We ran r2SCAN, averaged at 300 K on SrSnS2 (Pm) and found that its average effective mass of holes is 0.11 m₀. We ran r2SCAN, averaged at 300 K on MoTeSe (P6_3mc, #186) and found that its average effective mass of holes is 1.12 m₀. We ran a calculation of effective masses (r2SCAN on HSE06+D3's structure, without spin-orbit coupling) on LuTeCl (Pmmn, #59) and found that its average effective mass of holes is 0.42 m₀, its electron effective mass for density of states calculations is 1.65 m₀, its electron effective mass in the lightest direction is 0.77 m₀, its maximum directional electron effective mass is 1.30 m₀, its energy of the next band above the CBM at the same k-point, relative to the CBM is 0.00 eV and its DOS effective mass m_d* for holes is 0.79 m₀. We ran r2SCAN, averaged at 300 K on RbTlBi2S4 (R-3m, #166) and found that its average effective mass of holes is 1.38 m₀. When Ca3SbN (P6_3/mmc, #194) is calculated with r2SCAN, without spin-orbit coupling, averaged at 300 K, the average effective mass of holes is 0.34 m₀. We ran a calculation of effective masses (r2SCAN on HSE06's structure, without spin-orbit coupling) on Cu3NbSe2S2 (Cmm2, #35) and found that its average effective mass of holes is 0.94 m₀, its electron effective mass for density of states calculations is 2.16 m₀, its electron effective mass in the lightest direction is 1.07 m₀, its maximum directional electron effective mass is 1.30 m₀, its energy of the next band above the CBM at the same k-point, relative to the CBM is 0.74 eV and its DOS effective mass m_d* for holes is 1.31 m₀. We ran r2SCAN+rVV10, averaged at 300 K on MgHgSe2 (P-4m2, #115) and found that its average effective mass of holes is 0.85 m₀. We ran r2SCAN, averaged at 300 K on Lu2O2S (P-3m1, #164) and found that its average effective mass of holes is 0.98 m₀. We ran r2SCAN, averaged at 300 K on Zn2GeO4 (I-42d, #122) and found that its average effective mass of holes is 5.45 m₀. We ran r2SCAN, averaged at 300 K on InSnTeI (Pmn2_1, #31) and found that its average effective mass of holes is 0.43 m₀. We ran r2SCAN+rVV10, averaged at 300 K on TlGe2I5 (I4/mcm, #140) and found that its average effective mass of holes is 1.11 m₀. When LiMgBO3 (C2/c, #15) is calculated with r2SCAN, averaged at 300 K, the average effective mass of holes is 3.88 m₀.